First-principles data

r2SCAN+rVV10//rev-vdW-DF2 gives surface decomposition of CHNH2* to CHNH* + H* on the Si termination of Mo5Si3(110) (remark: the same calculation in rev-vdW-DF2 missed its lab check) an energy barrier for the surface reaction from the adsorbed initial state of 1.40 eV.
RPBE//rev-vdW-DF2 gives Al(CH2CHCH2)(C2H5)2* dissociation to Al(CH2CHCH2)(C2H5)* + C2H5* on Ni2Al3(10-11)-Al (remark: this method puts whole depositions too far uphill) a reaction energy with each species adsorbed separately of -0.66 eV.
harmonic transition-state theory on RPBE//rev-vdW-DF2 predicts that the surface step Ni(PF3)4(ads) → Ni(PF3)3(ads) + PF3(ads) on Ni/Si-terminated NiSi(111) with a preadsorbed Cl coverage of 5.2 nm⁻² (1.54 nm² cell) (remark: the barrier may be too high, as the path starts above the reactants' lowest state; the layer rearranges into a higher form than its reference, and a lower one may exist; the search may have missed a lower arrangement of the layer; may be too fast, as any rise to the separated fragments isn't counted; the reactant is unbound in this method, so this means little) has a log10 of the rate constant of the forward reaction in s⁻¹ at 200 °C of -2.8, a log10 of the rate constant of the forward reaction in s⁻¹ at 300 °C of 0.2 and a log10 of the rate constant of the forward reaction in s⁻¹ at 400 °C of 2.3.
DD-RSH-CAM gives selenium incorporated on the oxygen sublattice in rhombohedral yttrium oxyfluoride a d_min(Se–Y), q = -4 of 2.63 angstrom and a magnitude of the Se displacement from its lattice site for defect charge -4 of 0.51 angstrom.
r2SCAN+rVV10 predicts that one CO molecule in glassy As2Se3 (at one cell's bottleneck, centred 2.17 Å from the nearest atom of the undisturbed glass, closest contact C to Se 3.07 Å, at the transition state) (remark: a learned potential made the glass) has a net charge of the molecule from Bader analysis of -0.08 e, a separation of the bonded atoms in the molecule of 1.140 angstrom, a maximum atomic displacement of the glass of 2.27 angstrom and an energy cost of deforming the glass of 0.54 eV.
rev-vdW-DF2 gives adsorbed CH3C on the (100) surface of rhodium (1.16 nm² cell) a ΔEf per adsorbate at 10.3 nm^-2 vs. CH4(g) and H2(g), mean of 1.49 eV.
r²SCAN gives an O atom (bonded to 2 Ga and 1 Zn; 3.70 Å from the defect) at interstitial H (charge -1; as a hydroxyl; nearest metals Zn at 2.6 Å, In at 2.6 Å, Ga at 2.6 Å, Zn at 2.6 Å and Ga at 2.7 Å) in In-Ga-Zn oxide (amorphous, 5:1:3 metal atomic ratio) (remark: such values missed their lab check; a learned potential made the glass; it may ionize in a larger cell; metals trap two of the electrons, and in HSE06 such forms are almost never as stable as charge +1; includes a lasting rearrangement of the glass) an electric quadrupole coupling constant C_Q of the O-17 nucleus of 3.32 MHz and an EFG tensor asymmetry of 0.61.
G₀W₀@r2SCAN + r2SCAN relaxation energies predicts that Re on Ti's site in rutile TiO2 (P42/mnm) (remark: spin-orbit coupling matters here, and is left out; less sure for a partly filled d or f shell; the host's gap is unsure; not converged with the cell's size; not checked against measurements) has an E(+2/+3) - E_VBM of 1.67 eV.
PBEsol gives a 6-atom Fe cluster on a free monolayer of MoS2, with one top S in 16 missing (unreacted with the surface) (remark: the same calculation in r2SCAN+rVV10 missed its lab check; the flat form isn't level) an E(heaped or upright) − E(flat-lying) of -1.70 eV.
RPBE//r2SCAN+rVV10 predicts that the removal of one surface atom as SiO(g) on initially bare Si-Co-Si-trilayer-terminated CoSi2(111) after adsorption of 24.6 O per nm² (1.10 nm² cell) (remark: not checked against measurements; a rebuilt layer, which a real surface needn't reach; an upper bound; the slab may be too thin) has an energy of removal at the most favourable site found, using surface ligands where any are needed of 3.67 eV.
HSE06 gives gold on a lattice site in diamond-cubic germanium (Fd-3m) (in its lowest form at each charge) (remark: the spin is unsure) a change in defect formation energy at -1.5% volumetric strain under hydrostatic deformation, charge state +1, Fermi level at the VBM of 25 meV, a change in defect formation energy at +1.5% volumetric strain under hydrostatic deformation, charge state +1, Fermi level at the VBM of -25 meV, an E_f(ε) − E_f(0) for charge state q = +1 with EF at the VBM, biaxial strain ε = -2% in the (001) plane, most favorable orientation of -196 meV, an E_f(ε) − E_f(0) for charge state q = +1 with EF at the VBM, biaxial strain ε = +2% in the (001) plane, most favorable orientation of -27 meV, a change in defect formation energy at -1% strain under uniaxial stress along [110] for charge state +1, most favorable orientation, Fermi level at the VBM of 3 meV and a change in defect formation energy at +1% strain under uniaxial stress along [110] for charge state +1, most favorable orientation, Fermi level at the VBM of -26 meV.
r²SCAN gives an In atom (bonded to 6 O; 2.86 Å from the defect) at interstitial H (charge -1; as a hydroxyl; nearest metals Ga at 2.3 Å, Ga at 2.3 Å, Ga at 2.7 Å, In at 2.8 Å and In at 2.9 Å) in In-Ga-Zn oxide (amorphous, 2:3:1 metal atomic ratio) (remark: such values missed their lab check, which had only other elements; a learned potential made the glass; metals trap two of the electrons, and in HSE06 such forms are almost never as stable as charge +1) a nuclear quadrupole interaction constant C_Q(¹¹⁵In) of -160 MHz and an EFG tensor asymmetry of 0.88.